Simulation summary

- AuCuSiTe$_3$ (space group Cc): r2SCAN meta-GGA ΔH$_f$ -0.1 eV per atom
- AgSbTe$_2$ (silver antimony telluride) (space group R3m): r2SCAN+rVV10 ΔH$_f$ 0.0 eV per atom [observed: AgSbTe2 (Fm-3m): formation enthalpy = -44.5 kJ/mol (298 K, EMF)]